Simulation summary

| Formula | Case | Method | Remark | Result |
|---|---|---|---|---|
| cyclo[C(C)CCHCHCH]* on Rh(111) | - | rev-vdW-DF2 | this method missed its lab check | ΔE_form (ref. CH4(g) and H2(g)) 6.76 eV |
| m-hafnium(IV) oxide | P on the O site, O site with 3 Hf ligands, mean bond length 2.08 Å, net spin moment 1 μB when the charge is +2 and 0 μB when it is +1, metastable geometry at charge +1 | DD-r2SCAN | it has rearranged away from the named sites; one charge is never the lowest (negative U) | total mass-weighted distortion ΔQ (+2/+1) 2.38 amu^½ Å; largest atom displacement on changing charge state, +2/+1 0.19 Å |
| amorphous In-Ga-Zn oxide (In:Ga:Zn = 3:1:1) | In atom (neighbours O at 2.11, 2.16, 2.25, 2.26, 2.35 and 2.36 Å; nearest metal In at 3.04 Å; 4.06 Å from the defect) at an O vacancy (charge +1; the missing O was bonded to 3 In; nearest metals In at 2.1 Å, In at 2.1 Å, In at 2.1 Å, Ga at 3.5 Å and In at 3.8 Å) | HSE06 on r2SCAN geometries | not checked against measurements; a learned potential made the glass; this method's Ga and In couplings were 30 to 70% too small in two measured radicals; the isotropic part lacks core polarization; this form is never the stable one in HSE06 | isotropic hyperfine interaction with the indium-115 nucleus 72.8 MHz; A_min(¹¹⁵In) (hyperfine principal value of smallest magnitude) 70.6 MHz; principal ¹¹⁵In hyperfine coupling constant of intermediate magnitude 70.8 MHz; largest-magnitude principal value of the ¹¹⁵In hyperfine tensor 77.1 MHz |
| SiGe (F-43m) with N on 3.7% of the Ge sites (8.7×10²⁰ cm⁻³) | ordered alloy, periodic array of neutral dopants, at the undoped r2SCAN lattice, site symmetry 3m, no spin-orbit coupling | HSE06 on r2SCAN geometries | not checked against measurements; another form is close in energy, and other methods may prefer it; other states lie between the host-like edges | computed doping-induced band gap change between the host-like band edges -0.017 eV; energy separation of filled and empty bands in the doped crystal at the calculated k-points 0.173 eV |
| surface reaction AlH(N(CH3)2)(ads) → Al(N(CH3)2)(ads) + H(ads) on RhAl(110) with Al/Rh termination | - | r2SCAN+rVV10//rev-vdW-DF2 | this method puts whole depositions too far uphill | reaction energy E_rxn, non-interacting separate adsorbates -0.08 eV |
| amorphous In-Zn oxide (In:Zn = 1:2) | Zn atom (neighbours O at 1.90, 1.91 and 1.95 Å; H at 1.85 Å; nearest metal In at 3.04 Å; 1.85 Å from the defect) at an O vacancy holding two H (charge +2; as one H on metal and a hydroxyl; the missing O was bonded to 2 In and 2 Zn; nearest metals Zn at 1.9 Å, In at 2.0 Å, In at 2.3 Å, Zn at 3.0 Å and Zn at 3.5 Å) | HSE06 on r2SCAN geometries | such values missed their lab check; a learned potential made the glass | C_Q(⁶⁷Zn) 30.6 MHz; electric-field-gradient (EFG) asymmetry η 0.51 |
| an isolated pair of neutral Na and Lu atoms | lowest electronic state found, relative to the separate atoms | scalar-relativistic LDA | not checked against measurements | interaction energy at a separation of 0.6 Å 613.1 eV; interaction energy at a separation of 0.7 Å 349.3 eV; interaction energy at a separation of 0.8 Å 210.6 eV; interaction energy at a separation of 0.9 Å 133.8 eV; interaction energy at a separation of 1 Å 88.13 eV; interaction energy at a separation of 1.1 Å 58.92 eV |
| the aqueous cleavage of the Si-H bond of SiF3-H by water | 3 further explicit waters, in pure water, associative path | ωB97M-V/C-PCM//B3LYP-D4 | this method missed its lab check; in ωB97M-V/SMD it lies below a neighboring minimum, so is no barrier from that side | Gibbs energy ΔG of transition state 2 (transfer of hydrogen) relative to the infinitely separated reactants at 25 °C 14.0 kJ mol⁻¹ |
| the reaction Mo(PhMe)2(g) + 7 chd(g) → Mo(s) + 28/3 C6H6(g) + 8 H2(g) | chd: 1,3-cyclohexadiene | RPBE//rev-vdW-DF2 | this method missed its lab check, putting depositions too far uphill | electronic energy of reaction -2.72 eV; reaction Gibbs energy at 200 °C with all gaseous species at partial pressures of 1 bar -9.61 eV; reaction Gibbs energy at 300 °C with all gaseous species at partial pressures of 1 bar -10.71 eV; reaction Gibbs energy at 400 °C with all gaseous species at partial pressures of 1 bar -11.83 eV |
| SiO2(101) (α-cristobalite, 4.9 Si-H/nm²) | reaction Si-H* + MoCl5 → Si-MoCl4* + HCl, 1.63 nm² periodic slab, gas held at 10 Pa | transition-state theory on optB88-vdW//r2SCAN+rVV10 | r2SCAN+rVV10 missed its lab check on sticking probabilities; with estimated vibrations | log₁₀ of the net reaction rate per surface site (s⁻¹) at 150 °C, side reactions ignored -10.9; log₁₀ of the net reaction rate per surface site (s⁻¹) at 250 °C, side reactions ignored -9.0; log₁₀ of the net reaction rate per surface site (s⁻¹) at 350 °C, side reactions ignored -7.7; log₁₀ of the net reaction rate per surface site (s⁻¹) at 450 °C, side reactions ignored -6.7 |
| bare TiN(100) surface | reaction MoCl5 → MoCl4* + Cl* at a full inhibitor layer of benzotriazole (bound by benzotriazole → C6H4N3* + ½ H2; 5.0 per nm²), less one molecule per cell,, slab cell with a surface area of 1.78 nm² | r2SCAN+rVV10 | - | atoms-in-molecules (AIM) charge of the reacting Ti atom at the transition state 1.91 e; atoms-in-molecules (AIM) charge of the reacting Mo atom at the transition state 1.63 e; atoms-in-molecules (AIM) charge of the reacting Cl atom at the transition state -0.65 e |
| gas-phase reaction [AlCl2(NH2)]2 → 2 AlCl2(NH2) | - | a collision-limit estimate on ωB97M(2)//PBE0-D3(BJ) | not checked against measurements | upper limit of log10 k∞ (k∞ in s⁻¹) at 200 °C -10.0; upper limit of log10 k∞ (k∞ in s⁻¹) at 300 °C -4.6; upper limit of log10 k∞ (k∞ in s⁻¹) at 400 °C -0.8 |
| gaseous TiI | name: titanium monoiodide | ωB97M-V//ωB97X-D3(BJ) | - | vertical ionization energy 6.87 eV |
| otherwise hydrogen-saturated 2×1 silicon (001) surface | band of the antisymmetric B-H stretch of BH2 bonded to Ge and Si (one mode per cell) at the reacting site after the step B2H6(g) → BH3* + BH3(g) (at the two atoms of one dimer (bare Si and bare Ge)), A_cell = 2.4 nm² | DFT-PBEsol | not checked against measurements; the product may have lower forms | IR intensity per cell from the dynamic dipole normal to the surface 0.0 km/mol |
| CH3N(CH)CH adsorbed on Ir(111) | - | r2SCAN+rVV10//rev-vdW-DF2 | the same calculation in rev-vdW-DF2 missed its lab check | E_f [CH4(g)/NH3(g)/H2(g) reference] 2.63 eV |
| pristine W(110) | reaction Zr(NMe2)4 → C8H23N4Zr* + H* (by C-H scission; Zr(NMe2)4 = tetrakis(dimethylamido)zirconium) at a full inhibitor layer of butanethiol (bound by BuSH → C4H9* + S* + ½ H2; 2.7 per nm²), less one molecule per cell,, 1.48 nm² periodic slab, gas held at 10 Pa | transition-state theory on rev-vdW-DF2//r2SCAN+rVV10 | not checked against measurements; from a constrained structure, not a true saddle; other bonds change too; the top may be a constrained point on the way into the layer; with estimated vibrations | log10(k_rev/s⁻¹) at 250 °C 5.2; base-10 logarithm of the reactive sticking coefficient, 250 °C -3.5 |